Computed values

| formula | symmetry | case | theory | highest principal long-wave refractive index | energy of the single oscillator that stands for its dispersion [eV] |
|---|---|---|---|---|---|
| Ba$_2$ZnAs$_2$ | Ibam, orthorhombic | gap: own | r2SCAN, with independent particles | 3.26 | 2.8 |
| Ba2TiS4 | Pnma | - | r2SCAN+rVV10 with the gap of HSE06, with independent particles | 2.38 | 5.7 |
| monoclinic lanthanum tantalate | P2$_1$/c, monoclinic | - | r2SCAN with the gap of HSE06, with independent particles | 2.11 | 9.2 |
| Sr3MgTa2O9 | P-3m1 | - | r2SCAN with the gap of HSE06, with independent particles | 1.98 | 9.6 |
| Sr2GaTaO6 | P4/mcc | - | r2SCAN with the gap of HSE06, with independent particles | 2.02 | 9.5 |
| AlTa2O6 | P42/mnm | - | r2SCAN with the gap of HSE06, with independent particles | 2.80 | 3.2 |
| Sr$_3$Si$_2$As$_4$ | C2/c, monoclinic | - | r2SCAN with the gap of HSE06, with independent particles | 3.02 | 3.9 |
| HgTeO$_4$ | C2/c, monoclinic | - | r2SCAN with the gap of HSE06, with independent particles | 1.94 | 8.5 |
| GaSiO$_3$ | P-31m, trigonal | - | r2SCAN with the gap of HSE06, with independent particles | 1.81 | 9.8 |
| K5Na3Ta5Nb3O24 | P1 | - | r2SCAN with the gap of HSE06, with independent particles | 2.12 | 7.6 |
| YSb3Te6 | P21/m | - | r2SCAN+rVV10 with the gap of HSE06, with independent particles | 4.38 | 2.2 |
| Ag$_2$MgGeTe$_4$ | I-4, tetragonal | - | r2SCAN with the gap of HSE06, with independent particles | 3.01 | 2.8 |
| Lu$_2$TeO$_6$ (lutetium tellurate) | P4$_2$/mnm, tetragonal | - | r2SCAN with the gap of HSE06, with independent particles | 1.97 | 10.3 |
| Na$_3$LaO$_3$ | P-31m, trigonal | - | r2SCAN with the gap of HSE06, with independent particles | 1.76 | 8.6 |
| wolframite-type MgWO4 | P2/c | - | r2SCAN with the gap of HSE06, with independent particles | 2.14 | 8.5 |
| orthorhombic yttrium orthoaluminate | - | - | r2SCAN with the gap of HSE06, with independent particles | 1.91 | 12.0 |
| InGaO2 | Pbca | - | r2SCAN with the gap of HSE06, with independent particles | 2.83 | 3.4 |
| InSbS$_3$ | Cmc2$_1$, orthorhombic | - | r2SCAN with the gap of HSE06, with independent particles | 3.29 | 3.9 |
| HgRb₂SnTe₄ | I4̄2m | - | r2SCAN with the gap of HSE06, with independent particles | 2.91 | 3.8 |
| Sc$_2$SnTe$_4$ | Pnma, orthorhombic | - | r2SCAN with the gap of HSE06, with independent particles | 3.49 | 3.2 |
| Pb$_2$TiO(AsO$_4$)$_2$ | C2/c, monoclinic | - | r2SCAN with the gap of HSE06, with independent particles | 2.16 | 7.3 |
| Zn3BeTe4 | P-43m | - | r2SCAN with the gap of HSE06, with independent particles | 2.69 | 5.3 |
| Zn$_4$SeS$_3$ | R3m, rhombohedral | - | r2SCAN+rVV10 with the gap of HSE06, with independent particles | 2.34 | 6.9 |
| Y$_4$Ti$_3$SnO$_{14}$ | R-3m, rhombohedral | - | r2SCAN with the gap of HSE06, with independent particles | 2.12 | 8.4 |
| Sc$_2$GeTe$_4$ | R-3m, rhombohedral | - | r2SCAN with the gap of HSE06, with independent particles | 3.78 | 2.9 |
| AgGaOS | P2$_1$/c, monoclinic | - | r2SCAN with the gap of HSE06, with independent particles | 2.34 | 5.7 |
| Ge7Si25 | P1 | - | r2SCAN with the gap of HSE06, with independent particles | 3.41 | 4.3 |
| SrGeTeO$_6$ | P312, trigonal | gap: own | PBEsol, with independent particles | 1.98 | 8.0 |
| LaTaN$_3$ | P2$_1$/c, monoclinic | gap: G0W0 | r2SCAN with the gap of G0W0 from r2SCAN, with independent particles | 3.13 | 4.3 |
| HfSiO4 | I41/amd | - | r2SCAN with the gap of HSE06, with independent particles | 1.90 | 12.2 |
| cubic boron arsenide | F-43m, cubic | - | r2SCAN with the gap of HSE06, with independent particles | 2.91 | 6.6 |
| BS (boron monosulfide) | R3m, rhombohedral | - | r2SCAN with the gap of HSE06, with independent particles | 2.53 | 8.0 |